amorphous Ga-Zn oxide (Ga:Zn = 2:1), H on metal at an O vacancy holding two H (charge 0) by LAK on r²SCAN geometries (remark: such values missed their lab check, which had only other elements; a learned potential made the glass) → ⟨abs(C_Q)⟩ of ²H over 7 sites bonded to 1 Ga and 1 Zn 0.074 MHz